Calculated properties

* Ba₃ZnMo₂O₉ in C2: r²SCAN+U occupation n_5p per Ba atom 5.9, mean energy of the filled barium 5p states measured from the valence band edge -11.90 eV, occupation n_3d per Zn atom 9.9, mean energy of the filled zinc 3d states measured from the valence band edge -5.91 eV, occupation n_4d per Mo atom 3.5, mean energy of the filled molybdenum 4d states measured from the valence band edge -4.84 eV
* Sc₃RhIn₂Al₃ in P-62m: DFT (r2SCAN) occupation n_5p per In atom 2.6, occupied In 5p band centre relative to E_F -2.37 eV, occupation n_3p per Al atom 2.3, occupied Al 3p band centre relative to E_F -3.09 eV
* YMgZnAl in F-43m: DFT (r2SCAN) occupation n_4d per Y atom 2.8, occupied Y 4d band centre relative to E_F -2.52 eV, occupation n_3d per Zn atom 10, occupied Zn 3d band centre relative to E_F -7.78 eV, occupation n_3p per Al atom 2.9, occupied Al 3p band centre relative to E_F -2.58 eV
* TiNb₂Rh₃ in Cmmm: DFT (r2SCAN) occupation n_3d per Ti atom 2.7, occupied Ti 3d band centre relative to E_F -2.73 eV, occupation n_4d per Nb atom 4.1, occupied Nb 4d band centre relative to E_F -2.67 eV, occupation n_4d per Rh atom 8.2, occupied Rh 4d band centre relative to E_F -3.36 eV
* Rh2Te2IBr in Cm: r²SCAN+rVV10 occupation n_4d per Rh atom 8.3, mean energy of the filled rhodium 4d states measured from the valence band edge -2.40 eV, occupation n_5s per Te atom 1.8, mean energy of the filled tellurium 5s states measured from the valence band edge -11.50 eV, occupation n_5p per Te atom 3.9, mean energy of the filled tellurium 5p states measured from the valence band edge -3.26 eV
* Y₂Ru₅Zn₅ in Pmmm: DFT (r2SCAN) occupation n_4d per Y atom 2.2, occupied Y 4d band centre relative to E_F -2.47 eV, occupation n_4d per Ru atom 7.6, occupied Ru 4d band centre relative to E_F -2.38 eV, occupation n_3d per Zn atom 9.9, occupied Zn 3d band centre relative to E_F -7.45 eV
* Sc₁₁Co₄Al₉ in Cmmm: DFT (r2SCAN) occupation n_3d per Sc atom 1.9, occupied Sc 3d band centre relative to E_F -1.68 eV, occupation n_3d per Co atom 7.9, occupied Co 3d band centre relative to E_F -1.70 eV, occupation n_3p per Al atom 2.5, occupied Al 3p band centre relative to E_F -2.40 eV
* Sc₁₂Ni₆Ga in Im-3: DFT (r2SCAN) occupation n_4p per Ga atom 3.1, occupied Ga 4p band centre relative to E_F -1.71 eV